{"formula": "TaRuCo", "sg": "P63/mmc", "case": "neutral Co vacancy, 36-atom cell, from the pure elements", "xc": "MACE-MPA-0 (machine-learned potential)", "formation energy E_f [eV]": 1.12}
{"formula": "Ti2Ni", "sg": "Fd-3m", "xc": "DFT (LDA)", "remark": "doubtful: it includes the strain energy of another functional's geometry", "enthalpy of formation [eV per atom]": -0.27, "observed": "formation enthalpy -80.4 kJ/mol (298 K)"}
{"formula": "BeSeO", "sg": "P213", "xc": "DFT-PBEsol", "volume [Å³/atom]": 11.2}
{"formula": "(001) MnSe2O5 surface", "sg": "C2/c", "case": "d_slab = 12.7 Å", "xc": "DFT (LDA)", "remark": "doubtful: it includes the strain energy of another functional's geometry", "E_surf [J m⁻²]": 0.36}
{"formula": "chalcopyrite ZnSiAs2", "sg": "I-42d", "xc": "TM", "computed maximum bandgap in the neighbourhood of the Fermi energy [eV]": 1.096, "computed energy of the lowest unoccupied state relative to the highest occupied state [eV]": 1.096, "observed": "band gap 1.7 eV (chalcopyrite, 300 K, direct)"}
{"formula": "ZrPdIn5", "sg": "P4/mmm", "xc": "PET-MAD-S 1.6 (machine-learned potential)", "G_Hill [GPa]": 20.72, "Young's modulus E in the Hill approximation [GPa]": 56.56, "single-crystal elastic constant C11 [GPa]": 103.8, "single-crystal elastic constant C12 [GPa]": 42.06, "single-crystal elastic constant C13 [GPa]": 60.88, "single-crystal elastic constant C33 [GPa]": 92.11}
{"formula": "Zr4CN3", "sg": "P4/mmm", "case": "boron dopant on a carbon site, 1 out of 4", "xc": "DFT (r2SCAN)", "D(E) averaged from about 0.4 eV below to about 0.4 eV above EF [states/eV per atom]": 0.287}
{"formula": "FeNiAs", "sg": "P-62m", "case": "Cu substituting for Ni, 1 in 9", "xc": "DFT-PBEsol", "remark": "not the ground state", "energy of substitution [eV]": 0.94}